Compound & Symmetry & Case & Method & Remark & Result \\
\hline
tantalum disilicide (TaSi$_2$) & No. 180 & Ge solute, chemical potentials bounded by the elemental phases or spontaneous vacancy formation, competing compounds not considered & PBEsol on r2SCAN geometries & the same calculation in r2SCAN missed its lab check & Ta-rich equilibrium activation enthalpy of diffusion via V_Si, with its most stable site as the zero of energy 2.13 eV; equilibrium activation energy for diffusion by the Si vacancy mechanism, relative to its most stable site (Si-rich limit) 3.01 eV \\
4H-silicon carbide & - & Fe at the Si position, 4H polytype, charge -2, spin 2, on the hexagonal site of Si, about Cs symmetry, nucleus: Si with 4 C at 1.81 to 1.91 Å, 3.08 Å from the atom with the most spin & HSE06 & sensitive to the k-mesh; the isotropic part lacks core polarization & ²⁹Si a$_{iso}$ -5.33 MHz; anisotropic part b of the silicon-29 hyperfine interaction (where A∥ = a + 2b) -0.56 MHz \\
the aqueous equilibrium [ScF2(H2O)4]⁺ + F⁻ ⇌ [ScF3(H2O)3] + H2O & - & - & ωB97M-V/C-PCM//B3LYP-D4 with no outer waters & the same calculation in ωB97M-V/SMD missed its lab check & lg K for complex formation at 25 °C 21.2 \\
amorphous InGaZnO4 of low density (5.53 g/cm³) & - & O atom (bonded to 1 In and 2 Ga; 2.90 Å from the defect) at an O vacancy holding one H (charge -1; as H on metal; the missing O was bonded to 3 In and 1 Ga; nearest metals Ga at 1.9 Å, In at 2.6 Å, In at 2.7 Å, In at 3.1 Å and Ga at 3.2 Å) & LAK on r2SCAN geometries & such values missed their lab check; a learned potential made the glass; metals trap two of the electrons, and in HSE06 such forms are almost never as stable as charge +1; includes a lasting rearrangement of the glass & nuclear quadrupole coupling constant C_Q of ¹⁷O 3.75 MHz \\
PtAl & P213 & free-standing 1.46 nm diameter [111] nanowire, 98 atoms per repeat, as Al49Pt49, 300 K, current along the wire & RPBE on rescaled r2SCAN geometries & not checked against measurements; the k-mesh may miscount a channel & ballistic conductance for a Fermi level shift of -0.2 eV 7.36 G₀; ballistic conductance for a Fermi level shift of -0.1 eV 7.25 G₀; ballistic conductance for a Fermi level shift of +0.1 eV 6.42 G₀; ballistic conductance for a Fermi level shift of +0.2 eV 7.18 G₀ \\
YNi$_3$Ga$_2$ & No. 191 & geometry optimized at the r²SCAN level & HSE06 + Boltzmann transport with a constant relaxation time & the same calculation in r2SCAN missed its lab check on Hall coefficients for a constant mean free path; the mean Hall coefficient's sign depends on the scattering that is assumed; so anisotropic that a polycrystal's value can lie far from the mean & ordinary R$_H$ at 295 K (H ∥ a, low-field limit, negative if electron-like) -0.870 ×10⁻¹⁰ m³/C; low-field ordinary R$_H$ (295 K, H ∥ c) -1.47 ×10⁻¹⁰ m³/C; directionally averaged low-field Hall coefficient R$_0$ at T = 295 K -1.07 ×10⁻¹⁰ m³/C \\
SiO$_2$-on-silicon system with (111) substrate orientation & - & O atom (bonded to 2 Si at 1.61 to 1.65 Å with an angle of 152°; 4.2 Å from the defect's centre; 0.9 Å into the amorphous SiO2 from the interface) at interstitial H (charge -1; 0.6 Å into the amorphous SiO2 from the interface) in a stack & r2SCAN ΔSCF on HSE06 geometries & atoms' shifts narrowly missed their lab check; one small model of the interface; a lower structure may be missing & O 1s BE shift vs. the same atom without the defect -0.37 eV \\
Cu & Fm-3m & step along [001] on the (110) surface, unreconstructed, one layer high, from the vicinal (430) surface with terraces 8.8 Å wide, for the Cu atom with 9 neighbours within 3.03 Å & PBEsol & - & outward relaxation perpendicular to the vicinal surface relative to the bulk-terminated position 0.00 Å; average relative bond-length change Δd/d$_{bulk}$ -0.6 %; centre of the occupied d band (ε$_d$ − E$_F$) -2.58 eV \\
formation of solid molybdenum from MoF$_5$(g) and 5/3 SiH$_3$CH$_3$(g) with release of 5/3 SiF$_3$CH$_3$(g) and 5/2 H$_2$(g) & - & - & optB88-vdW//rev-vdW-DF2 & this method missed its lab check, putting depositions too far uphill & electronic energy of reaction -6.08 eV; reaction free energy at 200 °C with each gas at 1 bar -6.62 eV; reaction free energy at 300 °C with each gas at 1 bar -6.72 eV; reaction free energy at 400 °C with each gas at 1 bar -6.83 eV \\
a-Al$_2$O$_3$ slab with 7.2 surface OH per nm² & - & MoO2Cl2 adsorbed on a full inhibitor layer of methanesulfonic acid (bound by MeSO3H + OH* → CH3SO3* + H2O; 3.6 per nm²), 1.11 nm² slab cell, gas phase at 10 Pa & transition-state theory on optB88-vdW//r2SCAN+rVV10 & not checked against measurements; one patch of a glass that a learned potential made; the slab has a lower form; with estimated vibrations & log10 θ$_{eq}$ of the intact molecule at 400 °C, neglecting reactions -7.3 \\
native oxide of molybdenum, modeled as amorphous MoO$_3$ with 4.1 OH per nm² & - & reaction O-H* + MoO2Cl2 → O-MoOCl2(OH)*, 1.46 nm² slab cell, gas phase at 10 Pa & transition-state theory on rev-vdW-DF2//r2SCAN+rVV10 & this method missed its lab check on sticking probabilities; an approximate top, which may be no true saddle; one patch of a glass that a learned potential made; the product can fall back, so it assumes a further step that takes 1 s; with estimated vibrations & log10 of the site-normalised net rate (s⁻¹) at 150 °C, parallel reactions not considered -13.1; log10 of the site-normalised net rate (s⁻¹) at 250 °C, parallel reactions not considered -13.2; log10 of the site-normalised net rate (s⁻¹) at 350 °C, parallel reactions not considered -13.3; log10 of the site-normalised net rate (s⁻¹) at 450 °C, parallel reactions not considered -13.3 \\
SiCl$_3$CH$_2$CHCH$_2$ adsorbate on the Co/Si-terminated CoSi(100) facet & - & - & detailed balance with unit sticking on r2SCAN+rVV10//rev-vdW-DF2 & the same calculation in rev-vdW-DF2 missed its lab check on binding energies; an adsorbed state has a lower form, perhaps behind a barrier; the slab's lower magnetic state isn't used & log10 k$_{des}$ (s⁻¹) at 200 °C 0.2; log10 k$_{des}$ (s⁻¹) at 300 °C 3.4; log10 k$_{des}$ (s⁻¹) at 400 °C 5.7 \\